Simulation summary

With PBEsol+DMFT, we obtain for TaRu4NiAl2 [R-3m] a largest long-lived d-shell local moment in the paramagnetic state of 0.164 μ_B, a max. instantaneous d moment of 1.478 μ_B and a quasiparticle mass renormalisation of 1.311.
Calculations on tetragonal Al6CoLa [P4/mmm] with PBEsol+DMFT yield a largest long-lived d-shell local moment in the paramagnetic state of 0.124 μ_B, a max. instantaneous d moment of 1.308 μ_B and a quasiparticle mass renormalisation of 1.119.
Calculations on orthorhombic ScYO3 [Pnma] (+1.5% uniaxial deformation along [100], cell otherwise fixed) with r2SCAN yield a mean NN distance of 2.129 angstrom, a distance from scandium to the closest atom in its first coordination shell of 2.095 angstrom and a longest Sc bond length in the first coordination shell of 2.132 angstrom.
With TM, we obtain for orthorhombic Pt5FeV2 [Cmmm] (remark: doubtful) a magnetic moment of 0.18 μB/atom.
With HSE06, we obtain for tetragonal CoCuNdP2 [I-4m2] an electronic DOS in a window of about ±0.2 eV centered on the Fermi energy of 0.229 states/eV per atom, a degree of spin polarisation around EF of -0.66 % and a largest atomic spin magnetic moment of 2.850 μ_B.
Calculations on tetragonal RuNb7 [I4/mmm] with r²SCAN+SOC yield an average volume per atom of 17.3 Å³/atom.
Calculations on orthorhombic AlB4P5 [Imm2] with r2SCAN yield an average volume per atom of 13.2 Å³/atom.
With RS-DDH, we obtain for trigonal Zn2Ga2O5 [P-3m1] a theoretical Eg (direct) of 3.825 eV.